Computed values

r2SCAN+U predicts that CrPrTeO6 (space group P-31c) has an elastic stiffness constant C11 of 272 GPa, an elastic stiffness constant C12 of 127 GPa, an elastic stiffness constant C13 of 101 GPa, an elastic stiffness constant C33 of 192 GPa, an elastic stiffness constant C44 of 76.1 GPa and an elastic stiffness constant C15 of 28.6 GPa. r2SCAN predicts that AuIr2Y5 (space group I4/mcm) has an elastic stiffness constant C11 of 107 GPa, an elastic stiffness constant C12 of 68.9 GPa, an elastic stiffness constant C13 of 62.8 GPa, an elastic stiffness constant C33 of 89.6 GPa, an elastic stiffness constant C44 of 21.8 GPa and an elastic stiffness constant C66 of 29.9 GPa. r2SCAN predicts that SnRhSr (space group P4/nmm) has an elastic stiffness constant C11 of 100 GPa, an elastic stiffness constant C12 of 30.8 GPa, an elastic stiffness constant C13 of 36.3 GPa, an elastic stiffness constant C33 of 64.5 GPa, an elastic stiffness constant C44 of 23.9 GPa and an elastic stiffness constant C66 of 34.3 GPa. r2SCAN predicts that Cu2NbZr3 (space group P4/mmm) (remark: elastically unstable) has an elastic stiffness constant C11 of 131 GPa, an elastic stiffness constant C12 of 142 GPa, an elastic stiffness constant C13 of 103 GPa, an elastic stiffness constant C33 of 140 GPa, an elastic stiffness constant C44 of 49.7 GPa and an elastic stiffness constant C66 of 37.4 GPa. r2SCAN predicts that In3VO7 (space group Cmcm) has an elastic stiffness constant C11 of 296 GPa, an elastic stiffness constant C12 of 89.8 GPa, an elastic stiffness constant C13 of 134 GPa, an elastic stiffness constant C22 of 202 GPa, an elastic stiffness constant C23 of 112 GPa and an elastic stiffness constant C33 of 445 GPa. r2SCAN predicts that Pd5Mg3 (space group Cmmm) has an elastic stiffness constant C44 of 54.2 GPa, an elastic stiffness constant C55 of 66.9 GPa and an elastic stiffness constant C66 of 76.4 GPa. r2SCAN gives RhAsS (space group Pca21) an elastic stiffness constant C11 of 337 GPa, an elastic stiffness constant C12 of 63.3 GPa, an elastic stiffness constant C13 of 65.3 GPa, an elastic stiffness constant C22 of 338 GPa, an elastic stiffness constant C23 of 62.5 GPa and an elastic stiffness constant C33 of 340 GPa. r2SCAN predicts that Zr3MgY2N6 (space group C2/m) has an elastic stiffness constant C11 of 412 GPa, an elastic stiffness constant C12 of 101 GPa, an elastic stiffness constant C13 of 114 GPa, an elastic stiffness constant C22 of 420 GPa, an elastic stiffness constant C23 of 109 GPa and an elastic stiffness constant C33 of 395 GPa. r2SCAN gives AuPt2Y2 (space group P4/mbm) an elastic stiffness constant C11 of 140 GPa, an elastic stiffness constant C12 of 110 GPa, an elastic stiffness constant C13 of 92.9 GPa, an elastic stiffness constant C33 of 155 GPa, an elastic stiffness constant C44 of 45.3 GPa and an elastic stiffness constant C66 of 44.2 GPa. r2SCAN+rVV10 gives Ba3SbAs (space group P21/c) an elastic stiffness constant C11 of 62.8 GPa, an elastic stiffness constant C12 of 18.3 GPa, an elastic stiffness constant C13 of 17.0 GPa, an elastic stiffness constant C22 of 49.9 GPa, an elastic stiffness constant C23 of 21.5 GPa and an elastic stiffness constant C33 of 36.8 GPa. r2SCAN gives Ag2Mg5Sc4 (space group P2/m) (remark: elastically unstable) an elastic stiffness constant C44 of 18.1 GPa, an elastic stiffness constant C55 of 31.3 GPa, an elastic stiffness constant C66 of -0.7 GPa, an elastic stiffness constant C15 of -6.5 GPa, an elastic stiffness constant C25 of 0.3 GPa and an elastic stiffness constant C35 of 4.4 GPa. r2SCAN gives Pd6GaSb (space group P4/mmm) an elastic stiffness constant C11 of 226 GPa, an elastic stiffness constant C12 of 145 GPa, an elastic stiffness constant C13 of 144 GPa, an elastic stiffness constant C33 of 221 GPa, an elastic stiffness constant C44 of 72.5 GPa and an elastic stiffness constant C66 of 68.0 GPa.